First-principles data

formula  symmetry  case  theory  remark  surface energy [J/m2]
Pd6ThO8  Fm-3m  (311) surface  r2SCAN meta-GGA  may be polar  1.46
AlInZnGeN₄(110) surface  I-4, No. 82  -  r2SCAN meta-GGA  -  1.96
SiSF₈(120) surface  P-4, No. 81  -  r2SCAN+rVV10  -  0.05
Bi₃TlTe₂I₆(101) surface  P-1, No. 2  -  r2SCAN+rVV10  -  0.18
Mo₅IrB₄ (molybdenum iridium boride)  P4/m, No. 83  (111) slab  r2SCAN meta-GGA  -  2.78
intermetallic Li₂ZnGa(221) surface  F-43m, No. 216  -  r2SCAN meta-GGA  -  0.89
intermetallic LiSr₆Mg₂₃(210) surface  Fm-3m, No. 225  -  r2SCAN meta-GGA  perhaps lowered by a distortion  0.65
GeSiB₅(101) surface  C2/m, No. 12  -  r2SCAN+rVV10  -  2.60